With DFT-r2SCAN, we obtain for Mg6Rh5Bi in Immm a reflectivity (450 nm) of 53 %, a reflectivity (550 nm) of 63 %, a reflectivity (633 nm) of 67 % and a reflectivity (650 nm) of 67 %.
Calculations on LiEu2(CN2)I3 in Fd-3m with DFT-r2SCAN yield an average net Bader charge per Li atom of 0.90 e, an average net Bader charge per Eu atom of 1.56 e, an average net Bader charge per C atom of 1.73 e, an average net Bader charge per N atom of -1.65 e and an average net Bader charge per I atom of -0.81 e.
Calculations on intermetallic Mg₂CuAuBi₂ in Pm with DFT-r2SCAN yield an average net Bader charge per Mg atom of 1.59 e, an average net Bader charge per Cu atom of -0.70 e, an average net Bader charge per Au atom of -1.50 e and an average net Bader charge per Bi atom of -0.49 e.
Calculations on KTl(SH)2 in I4/m with DFT-r2SCAN yield an average volume per atom of 21.2 Å3/atom.
With r2SCAN+rVV10, we obtain for La₆Ga₂NF in Fm-3m an average Bader volume of La of 25.9 Å3, an average Bader volume of Ga of 37.5 Å3, an average Bader volume of N of 12.9 Å3 and an average Bader volume of F of 10.6 Å3.
With DFT-r2SCAN, we obtain for CuCrZrS4 in Cm a shear modulus μ of 30.0 GPa, a modulus of elasticity in tension of 77.9 GPa, a Poisson's coefficient ν of 0.30, a volumetric mass density of 4.03 g/cm³, a bulk modulus (K) of 63.9 GPa and a universal anisotropic index of 1.5.
With r2SCAN+rVV10, we obtain for C₁₈H₂₆N₄O₁₀S₂ in P-1 a m_e* of 6.00 m₀.
With r2SCAN+rVV10, we obtain for TlPbAsF6 in P3 an in-plane (ab) electron effective mass of 15 m₀ and an effective mass of electrons along the crystallographic c axis of 0.30 m₀.
With DFT-r2SCAN, we obtain for CeCuGe in P63/mmc an average imaginary part of the interband relative permittivity (800–2500 nm) of 22.
Calculations on MgHgS2 in R3m with r2SCAN shifted to the HSE06 gap yield a n_o(589 nm) of 2.60 and a refractive index along the c axis at 589 nm of 2.62.
Calculations on La₂Rh₃CuSi₄ (lanthanum rhodium copper silicide) in P-4m2 with DFT-r2SCAN yield a La 5d orbital occupancy per atom of 2.2, a La 5d-band center vs. E_F (occupied states) of -2.74 eV, a La 4f orbital occupancy per atom of 0.2, a La 4f-band center vs. E_F (occupied states) of -1.98 eV, a Rh 4d orbital occupancy per atom of 8.4 and a Rh 4d-band center vs. E_F (occupied states) of -2.91 eV.
With DFT-r2SCAN, we obtain for Li₂MoO₃(TeO₃) in P2₁/c a pressure coefficient of the band gap dE_g/dP of -24.3 meV/GPa, a calculated hydrostatic deformation potential of the gap (dE_g/dlnV) of 1.29 eV and a bulk modulus (K) of 53.3 GPa.